r²SCAN+rVV10 predicts that a-(ZnO)0.844(Al2O3)0.156 (remark: a learned potential made the glass) has a vibrational specific heat (harmonic, T = 100 K) of 0.245 J/(g K), a vibrational specific heat (harmonic, T = 150 K) of 0.353 J/(g K), a vibrational specific heat (harmonic, T = 200 K) of 0.437 J/(g K), a vibrational specific heat (harmonic, T = 250 K) of 0.501 J/(g K), a vibrational specific heat (harmonic, T = 300 K) of 0.549 J/(g K) and a vibrational specific heat (harmonic, T = 400 K) of 0.611 J/(g K).
r²SCAN+rVV10 predicts that a-As28Sb8Te40Se24 (at.%) (remark: a learned potential made the glass) has a vibrational specific heat (harmonic, T = 500 K) of 0.245 J/(g K) and a vibrational specific heat (harmonic, T = 600 K) of 0.245 J/(g K).
r²SCAN+rVV10 gives amorphous In90Sn10 oxide (remark: a learned potential made the glass) a vibrational specific heat (harmonic, T = 100 K) of 0.164 J/(g K), a vibrational specific heat (harmonic, T = 150 K) of 0.237 J/(g K), a vibrational specific heat (harmonic, T = 200 K) of 0.292 J/(g K), a vibrational specific heat (harmonic, T = 250 K) of 0.332 J/(g K), a vibrational specific heat (harmonic, T = 300 K) of 0.360 J/(g K) and a vibrational specific heat (harmonic, T = 400 K) of 0.395 J/(g K).
r²SCAN+rVV10 gives a-(HfO2)0.623(Y2O3)0.227(Al2O3)0.071(TiO2)0.078 (remark: a learned potential made the glass) a vibrational specific heat (harmonic, T = 500 K) of 0.409 J/(g K) and a vibrational specific heat (harmonic, T = 600 K) of 0.422 J/(g K).
r²SCAN+rVV10 predicts that amorphous Si89Ge11 oxide (remark: a learned potential made the glass) has a vibrational specific heat (harmonic, T = 500 K) of 0.905 J/(g K) and a vibrational specific heat (harmonic, T = 600 K) of 0.965 J/(g K).
r²SCAN+rVV10 predicts that amorphous Zn80Mg11Ga9 oxide (remark: a learned potential made the glass) has a vibrational specific heat (harmonic, T = 500 K) of 0.597 J/(g K) and a vibrational specific heat (harmonic, T = 600 K) of 0.613 J/(g K).
r²SCAN+rVV10 predicts that a-HfO2–ZrO2–TiO2 (47 mol% HfO2, 40 mol% ZrO2, 13 mol% TiO2) (remark: a learned potential made the glass) has a vibrational specific heat (harmonic, T = 500 K) of 0.421 J/(g K) and a vibrational specific heat (harmonic, T = 600 K) of 0.435 J/(g K).
r²SCAN+rVV10 gives a-Ge8As39Sb16Te37 (at.%) (remark: a learned potential made the glass) a vibrational specific heat (harmonic, T = 500 K) of 0.242 J/(g K) and a vibrational specific heat (harmonic, T = 600 K) of 0.243 J/(g K).
r2SCAN predicts that amorphous Ca70La30 alloy (remark: a learned potential made the glass; some cells are partly ordered) has a vibrational specific heat (harmonic, T = 500 K) of 0.355 J/(g K) and a vibrational specific heat (harmonic, T = 600 K) of 0.356 J/(g K).
r²SCAN+rVV10 gives a-Si0.95Zr0.05O1.38N0.41 (remark: a learned potential made the glass) a vibrational specific heat (harmonic, T = 500 K) of 0.919 J/(g K) and a vibrational specific heat (harmonic, T = 600 K) of 0.982 J/(g K).
r2SCAN predicts that amorphous Fe71W5B24 alloy (at.%) (remark: a learned potential made the glass) has a vibrational specific heat (harmonic, T = 100 K) of 0.202 J/(g K), a vibrational specific heat (harmonic, T = 150 K) of 0.292 J/(g K), a vibrational specific heat (harmonic, T = 200 K) of 0.348 J/(g K), a vibrational specific heat (harmonic, T = 250 K) of 0.385 J/(g K), a vibrational specific heat (harmonic, T = 300 K) of 0.409 J/(g K) and a vibrational specific heat (harmonic, T = 400 K) of 0.438 J/(g K).
r²SCAN+rVV10 predicts that a-Zr0.64Al0.17Hf0.14La0.05OxNy (N/(N+O) = 0.38) (remark: a learned potential made the glass) has a vibrational specific heat (harmonic, T = 500 K) of 0.481 J/(g K) and a vibrational specific heat (harmonic, T = 600 K) of 0.498 J/(g K).
r²SCAN+rVV10 predicts that amorphous Ge89Ti11 oxide (remark: a learned potential made the glass) has a vibrational specific heat (harmonic, T = 100 K) of 0.227 J/(g K), a vibrational specific heat (harmonic, T = 150 K) of 0.326 J/(g K), a vibrational specific heat (harmonic, T = 200 K) of 0.403 J/(g K), a vibrational specific heat (harmonic, T = 250 K) of 0.466 J/(g K), a vibrational specific heat (harmonic, T = 300 K) of 0.515 J/(g K) and a vibrational specific heat (harmonic, T = 400 K) of 0.585 J/(g K).
r2SCAN gives amorphous Ti55La27Nb18 (remark: a learned potential made the glass; the alloy has partly unmixed) a vibrational specific heat (harmonic, T = 500 K) of 0.304 J/(g K) and a vibrational specific heat (harmonic, T = 600 K) of 0.306 J/(g K).
r²SCAN+rVV10 predicts that a-Sb31Se69 (at.%) (remark: a learned potential made the glass) has a vibrational specific heat (harmonic, T = 100 K) of 0.207 J/(g K), a vibrational specific heat (harmonic, T = 150 K) of 0.237 J/(g K), a vibrational specific heat (harmonic, T = 200 K) of 0.250 J/(g K), a vibrational specific heat (harmonic, T = 250 K) of 0.257 J/(g K), a vibrational specific heat (harmonic, T = 300 K) of 0.261 J/(g K) and a vibrational specific heat (harmonic, T = 400 K) of 0.265 J/(g K).
r2SCAN predicts that amorphous Fe57B32Si11 (remark: a learned potential made the glass) has a vibrational specific heat (harmonic, T = 500 K) of 0.597 J/(g K) and a vibrational specific heat (harmonic, T = 600 K) of 0.612 J/(g K).
r²SCAN+rVV10 predicts that a-Hf0.7La0.3O1.11N0.5 (remark: a learned potential made the glass) has a vibrational specific heat (harmonic, T = 100 K) of 0.125 J/(g K), a vibrational specific heat (harmonic, T = 150 K) of 0.177 J/(g K), a vibrational specific heat (harmonic, T = 200 K) of 0.217 J/(g K), a vibrational specific heat (harmonic, T = 250 K) of 0.246 J/(g K), a vibrational specific heat (harmonic, T = 300 K) of 0.266 J/(g K) and a vibrational specific heat (harmonic, T = 400 K) of 0.293 J/(g K).
r²SCAN+rVV10 predicts that amorphous Ge38Ga19Se43 (remark: a learned potential made the glass) has a vibrational specific heat (harmonic, T = 100 K) of 0.225 J/(g K), a vibrational specific heat (harmonic, T = 150 K) of 0.273 J/(g K), a vibrational specific heat (harmonic, T = 200 K) of 0.297 J/(g K), a vibrational specific heat (harmonic, T = 250 K) of 0.309 J/(g K), a vibrational specific heat (harmonic, T = 300 K) of 0.316 J/(g K) and a vibrational specific heat (harmonic, T = 400 K) of 0.323 J/(g K).
r²SCAN+rVV10 gives amorphous Ge35Se38Te27 (remark: a learned potential made the glass) a vibrational specific heat (harmonic, T = 100 K) of 0.200 J/(g K), a vibrational specific heat (harmonic, T = 150 K) of 0.235 J/(g K), a vibrational specific heat (harmonic, T = 200 K) of 0.251 J/(g K), a vibrational specific heat (harmonic, T = 250 K) of 0.260 J/(g K), a vibrational specific heat (harmonic, T = 300 K) of 0.265 J/(g K) and a vibrational specific heat (harmonic, T = 400 K) of 0.270 J/(g K).
r²SCAN+rVV10 predicts that a-(SiO2)0.51(CaO)0.49 (remark: a learned potential made the glass) has a vibrational specific heat (harmonic, T = 500 K) of 0.903 J/(g K) and a vibrational specific heat (harmonic, T = 600 K) of 0.947 J/(g K).
r²SCAN+rVV10 gives a-(SiO2)0.701(Al2O3)0.201(P2O5)0.097 (remark: a learned potential made the glass) a vibrational specific heat (harmonic, T = 500 K) of 0.975 J/(g K) and a vibrational specific heat (harmonic, T = 600 K) of 1.04 J/(g K).
r2SCAN predicts that amorphous Fe58Ta16B26 alloy (at.%) (remark: a learned potential made the glass) has a vibrational specific heat (harmonic, T = 100 K) of 0.172 J/(g K), a vibrational specific heat (harmonic, T = 150 K) of 0.239 J/(g K), a vibrational specific heat (harmonic, T = 200 K) of 0.281 J/(g K), a vibrational specific heat (harmonic, T = 250 K) of 0.309 J/(g K), a vibrational specific heat (harmonic, T = 300 K) of 0.328 J/(g K) and a vibrational specific heat (harmonic, T = 400 K) of 0.351 J/(g K).
r²SCAN+rVV10 gives amorphous Si78B12Al10 oxynitride with 20% N (remark: a learned potential made the glass) a vibrational specific heat (harmonic, T = 100 K) of 0.243 J/(g K), a vibrational specific heat (harmonic, T = 150 K) of 0.397 J/(g K), a vibrational specific heat (harmonic, T = 200 K) of 0.531 J/(g K), a vibrational specific heat (harmonic, T = 250 K) of 0.645 J/(g K), a vibrational specific heat (harmonic, T = 300 K) of 0.743 J/(g K) and a vibrational specific heat (harmonic, T = 400 K) of 0.891 J/(g K).
r²SCAN+rVV10 gives a-(ZnO)0.773(Ga2O3)0.227 (remark: a learned potential made the glass) a vibrational specific heat (harmonic, T = 100 K) of 0.230 J/(g K), a vibrational specific heat (harmonic, T = 150 K) of 0.326 J/(g K), a vibrational specific heat (harmonic, T = 200 K) of 0.399 J/(g K), a vibrational specific heat (harmonic, T = 250 K) of 0.454 J/(g K), a vibrational specific heat (harmonic, T = 300 K) of 0.494 J/(g K) and a vibrational specific heat (harmonic, T = 400 K) of 0.544 J/(g K).